Calculated properties

| Compound | Symmetry | System | Method | Remark | Result |
|---|---|---|---|---|---|
| Al7BN8 | Cm | W-for-B substitution, atomically ordered alloy | r2SCAN | the spin is unsure | number of unpaired electrons in the +3 charge state 0.0; number of unpaired electrons in the +2 charge state 1; number of unpaired electrons in the +1 charge state 2; number of unpaired electrons in the -1 charge state 4; W local moment for q = +2 (PAW sphere) 0.78 μB; W local moment for q = +1 (PAW sphere) 1.57 μB |
| α-AlF3 | - | C-for-F substitution | r2SCAN | the spin is unsure | number of unpaired electrons in the +5 charge state 0.0 |